Simulation summary

monoclinic SrLu$_2$TiO$_6$ in #4 by DFT-r2SCAN → mean atomic volume 12.5 Å3/atom